## VSiO3 (No. 148), temperature: 600
Boltzmann equation in the hybrid HSE06 results
mean relative phonon linewidth at 600 K (BTE, HSE06): 1.79 %
off-diagonal share of the lattice thermal conductivity at 600 K in an HSE06 BTE calculation: 5.04 %

## Sn8O15F (Pmm2), no spin
DFT (r2SCAN) results
mean atomic volume: 12 Å3/atom

## GaAlBi2 (P-4m2), (001) surface
DFT (r2SCAN) results
E_surf: 0.6 J/m²

## Cs2HgSbCl6 (No. 225)
r2SCAN+rVV10 results
rigidity modulus: 8 GPa
E-modulus: 22 GPa

## V3BeN (No. 63)
DFT (r2SCAN) results
rigidity modulus: 139 GPa
E-modulus: 348 GPa

## CdSn2O5 (No. 63)
hybrid DFT (HSE06) results
net magnetic moment μ: 0.0 Bohr magnetons per atom

## FeAsSe (P21/c)
r2SCAN+rVV10 results
net magnetic moment μ: 0.0 Bohr magnetons per atom

## Y2GeI2 (No. 166)
hybrid DFT (HSE06) results
computed bandgap: 0.6 eV